First-principles data

When ordered HfS0.5Se1.5 (space group P3m1) is calculated with PBE+D3(BJ), the frequency of the lowest Γ-point optical mode (negative values denote imaginary frequencies) is 23.61 1/cm.

When Ni7Pd (space group Pmmm) is calculated with SevenNet-0 (machine-learned potential), the frequency of the lowest Γ-point optical mode (negative values denote imaginary frequencies) is 68.08 1/cm.

We ran PET-MAD-S 1.6 (machine-learned potential) on defect chalcopyrite mercury indium selenide (-0.75% biaxial strain in the (001) plane) and found that its frequency of the lowest Γ-point optical mode (negative values denote imaginary frequencies) is 41.25 1/cm.

We ran MACE-MPA-0 (machine-learned potential) on NbTaSrBa3Se9 (space group P3m1) and found that its frequency of the lowest Γ-point optical mode (negative values denote imaginary frequencies) is -62.60 1/cm.

We ran SevenNet-0 (machine-learned potential) on NbSnPb2O6 (space group P4/mmm) and found that its frequency of the lowest Γ-point optical mode (negative values denote imaginary frequencies) is -100.2 1/cm.

We ran PBEsol on ordered GaP0.5As0.5 (space group P3m1) (on the lattice of Al2PAs) and found that its frequency of the lowest Γ-point optical mode (negative values denote imaginary frequencies) is 63.51 1/cm.

When MoRe2O9 (space group Cmmm) is calculated with PET-OMAD-S (machine-learned potential), the frequency of the lowest Γ-point optical mode (negative values denote imaginary frequencies) is 40.13 1/cm.

We ran PET-OMat-S+D3(BJ) (machine-learned potential) on WMoO4 (space group P-6m2) (-2% biaxial strain in the (0001) plane) and found that its frequency of the lowest Γ-point optical mode (negative values denote imaginary frequencies) is 22.89 1/cm.

When Ta2NbAl6 (space group C222) is calculated with MACE-MPA-0 (machine-learned potential), the frequency of the lowest Γ-point optical mode (negative values denote imaginary frequencies) is -65.81 1/cm.

When CsPbBr2I (space group P4/mmm) (+0.8% uniaxial strain along [110]) is calculated with PBEsol, the frequency of the lowest Γ-point optical mode (negative values denote imaginary frequencies) is -29.47 1/cm.

We ran PET-OMat-S+D3(BJ) (machine-learned potential) on Al2NP (space group R3m) (+2% biaxial strain in the (0001) plane, other dimensions held) and found that its frequency of the lowest Γ-point optical mode (negative values denote imaginary frequencies) is 150.6 1/cm.

We ran PBEsol on α-Si3N4 (space group P31c) (-1.5% biaxial strain in the (10-10) plane, other dimensions held) and found that its frequency of the lowest Γ-point optical mode (negative values denote imaginary frequencies) is 185.0 1/cm and its average ε∞ is 4.298. Measurements on unstrained Si3N4 (phase not stated) find an electronic permittivity of 4.

When Pd4Se3S5 (space group R3) is calculated with PET-OMat-S (machine-learned potential), the frequency of the lowest Γ-point optical mode (negative values denote imaginary frequencies) is 68.36 1/cm.

When InAl2N3 (space group P3m1) (-1.5% biaxial strain in the (0001) plane) is calculated with PBEsol, the frequency of the lowest Γ-point optical mode (negative values denote imaginary frequencies) is 103.5 1/cm.

We ran PBE on AlBN2 (space group P3m1) and found that its frequency of the lowest Γ-point optical mode (negative values denote imaginary frequencies) is 304.8 1/cm and its average ε∞ is 4.904.

When Al2LuScSe6 (space group P21/c) is calculated with SevenNet-0 (machine-learned potential), the frequency of the lowest Γ-point optical mode (negative values denote imaginary frequencies) is 10.72 1/cm.